First-principles data

ωB97M-V//r2SCAN+rVV10 gives the reaction [C5H9O2]* + Mo(CO)6 → [C5H9O2]Mo(CO)5* + CO at a full inhibitor layer of pivalic acid (bound by tBuCOOH + OH* → C5H9O2* + H2O; 3.6 per nm²) on non-crystalline Al$_2$O$_3$ with 7.2 surface OH groups per square nanometer (1.11 nm² cell) (remark: not checked against measurements; one patch of a glass that a learned potential made; the slab has a lower form) an apparent barrier (transition state vs. separated reactants) of 1.19 eV, an activation energy from the adsorbed state of 1.60 eV, a reaction energy before product desorption, relative to the separated reactants of 0.74 eV and an E(separated products) − E(separated reactants) of 0.91 eV.
rev-vdW-DF2//r2SCAN+rVV10 gives the reaction [C4H7O]* + HfI4 → I* + [C4H7O]HfI3* at a full inhibitor layer of butanal (bound by butanal → C4H7O* + ½ H2; 3.8 per nm²) on Ru(0001) (clean surface) (1.57 nm² cell) (remark: not checked against measurements; from a constrained structure, not a true saddle; the top may be a constrained point on the way into the layer) an apparent barrier (transition state vs. separated reactants) of -0.15 eV.
optB88-vdW//r2SCAN+rVV10 gives the reaction AlEt3 → C6H14Al* + H* (by C-H scission; AlEt3 = triethylaluminium) on bare W(110) (1.13 nm² cell) (remark: r2SCAN+rVV10 missed its lab check on barriers; a lower path may exist) an apparent barrier (transition state vs. separated reactants) of -1.74 eV.
HSE06-D3(BJ)//r2SCAN+rVV10 predicts that the reaction O-[C5H13O2Si]* + Ru(EtCp)2 → O-Ru(EtCp)* + [C5H13O2Si]EtCp (Ru(EtCp)2 = bis(ethylcyclopentadienyl)ruthenium) at a full inhibitor layer of trimethoxy(propyl)silane (bound by Si(nPr)(OMe)3 + H* → SiC5H13O2* + CH4O; 2.8 per nm²) on non-crystalline SiO$_2$ with 4.1 surface OH groups per square nanometer (1.45 nm² cell) (remark: not checked against measurements; from a constrained structure, not a true saddle; one patch of a glass that a learned potential made; the slab has a lower form) has an apparent barrier (transition state vs. separated reactants) of 5.39 eV and an activation energy from the adsorbed state of 6.04 eV.
optB88-vdW//r2SCAN+rVV10 gives the reaction N-H* + HfCl4 → N-HfCl3* + HCl at a full inhibitor layer of butyltrihydroxysilane (bound by Si(nBu)(OH)3 + NH2* → SiC4H11O3* + NH3; 3.4 per nm²), less one molecule per cell, on NH$_2$/NH-terminated amorphous Si$_3$N$_4$ (4.3 NH$_2$/nm², 4.3 NH/nm²) (1.16 nm² cell) (remark: not checked against measurements; an unconfirmed saddle; its edge-sharing tetrahedra may be unusually reactive; one patch of a glass that a learned potential made; the reference layer relaxed to a lower form; the slab has a lower form) an apparent barrier (transition state vs. separated reactants) of -0.03 eV, an activation energy from the adsorbed state of 1.71 eV and a shift of the transition-state energy by the inhibitor, inhibited less uninhibited surface, each at its best site of 1.20 eV.
rev-vdW-DF2//r2SCAN+rVV10 predicts that the reaction AlMe2(OiPr) → AlMe(OiPr)* + Me* (AlMe2(OiPr) = isopropoxodimethylaluminium) at a full inhibitor layer of butanethiol (bound by BuSH → C4H9S* + ½ H2; 6.1 per nm²), less one molecule per cell, on Cu(111) (clean surface) (1.48 nm² cell) (remark: not checked against measurements) has an apparent barrier (transition state vs. separated reactants) of 0.79 eV, an activation energy from the adsorbed state of 1.38 eV, a shift of the transition-state energy by the inhibitor, inhibited less uninhibited surface, each at its best site of 1.53 eV and a reaction energy before product desorption, relative to the separated reactants of -0.10 eV.
rev-vdW-DF2//r2SCAN+rVV10 gives the reaction O-H* + Hf(NEtMe)4 → O-Hf(NEtMe)3* + HNEtMe (Hf(NEtMe)4 = tetrakis(ethylmethylamido)hafnium) at a full inhibitor layer of (dimethylamino)trimethylsilane (bound by SiMe3(NMe2) + H* → SiC3H9* + C2H7N; 2.5 per nm²), less one molecule per cell, on non-crystalline HfO$_2$ with 6.7 surface OH groups per square nanometer (1.19 nm² cell) (remark: not checked against measurements; one patch of a glass that a learned potential made; the top may be a constrained point on the way into the layer) an apparent barrier (transition state vs. separated reactants) of -0.12 eV and a shift of the transition-state energy by the inhibitor, inhibited less uninhibited surface, each at its best site of 1.64 eV.
r2SCAN+rVV10 predicts that the reaction Mo(PhEt)2 → Mo(PhEt)* + PhEt* (Mo(PhEt)2 = bis(ethylbenzene)molybdenum) at a full inhibitor layer of aniline (bound by aniline → C6H6N* + ½ H2; 4.5 per nm²), less one molecule per cell, on clean TiN(100) surface (1.78 nm² cell) (remark: not checked against measurements; a structure isn't fully relaxed; from a constrained structure, not a true saddle) has an apparent barrier (transition state vs. separated reactants) of 4.48 eV and a shift of the transition-state energy by the inhibitor, inhibited less uninhibited surface, each at its best site of 4.50 eV.
rev-vdW-DF2//r2SCAN+rVV10 gives the reaction [C5H7O2]* + Mo(NMe2)4 → NMe2* + [C5H7O2]Mo(NMe2)3* (Mo(NMe2)4 = tetrakis(dimethylamido)molybdenum) at a full inhibitor layer of acetylacetone (enol) (bound by Hacac → C5H7O2* + ½ H2; 3.3 per nm²), less one molecule per cell, on bare Mo(110) (1.54 nm² cell) (remark: not checked against measurements; an unconfirmed saddle; the reference layer relaxed to a lower form) an apparent barrier (transition state vs. separated reactants) of 2.74 eV and an activation energy from the adsorbed state of 3.57 eV.
r2SCAN on r2SCAN+rVV10 geometries predicts that the reaction Si-C + CH3OH → Si-OCH3 + H-C of one molecule with one Si-C bond in a-SiCN:H with 39 at.% H (modeled as Si$_{36}$N$_{22}$C$_{28}$H$_{54}$) (at one 1.9 Å bond picked as typical, with the attacked Si bonded to 1 N and 3 C, and the leaving C to 1 H and 3 Si at angles of 104°, 110° and 121° to the bond) (remark: barely checked against measurements; the glass is a bond-switching model; probably about 0.2 eV too low, to judge by coupled cluster on molecules) has a reaction barrier measured from the free molecule and the empty glass of 3.03 eV and an activation energy relative to the molecule's lowest-energy state next to the bond of 3.24 eV.
r2SCAN+rVV10 predicts that the reaction HfCl4 → HfCl3* + Cl* at a full inhibitor layer of bis(dimethylamino)dimethylsilane (bound by SiMe2(NMe2)2 → SiC6H17N2* + ½ H2; 1.2 per nm²), less one molecule per cell, on Pt(111) (clean surface) (1.67 nm² cell) (remark: not checked against measurements; an unconfirmed saddle) has an apparent barrier (transition state vs. separated reactants) of -2.02 eV, an activation energy from the adsorbed state of 0.46 eV and a shift of the transition-state energy by the inhibitor, inhibited less uninhibited surface, each at its best site of -0.34 eV.